DFT results

At the HISS+SOC level, tetragonal Ti₄Rh₂Pt₂CuAg₃Al₄ (space group I4̄2m) shows a DOS within ~0.4 eV of EF of 0.412 states/eV per atom. According to r2SCAN+D4, monoclinic In₅N₂P₃(010) (space group Cm) (slab thickness = 7.8 Å) (remark: doubtful: it includes the strain energy of another functional's geometry) has a specific surface energy of 0.86 J/m². At the r2SCAN level, hexagonal AmCl₃ (space group P6₃/m) shows a largest single-site spin moment (m_max) of 6.054 μ_B. At the r2SCAN level, a neutral As-on-P antisite (site 4 of 6) in Ga3AlP3As (space group Pmm2) (32-atom cell) shows a theoretical maximum gap around the Fermi energy of 1.707 eV and a theoretical E_gap (HOMO-LUMO) of 1.707 eV.